Ta2Nb2AsP3 (Cm) by PET-OMat-S (machine-learned potential) => E_mix (ref. Nb4AsP3 and Ta4AsP3, both Cm) 2.293 meV/atom
NbTa3AsP3 (Cm) by GGA-PBE => E_mix (ref. Nb4AsP3 and Ta4AsP3, both Cm) 0.261 meV/atom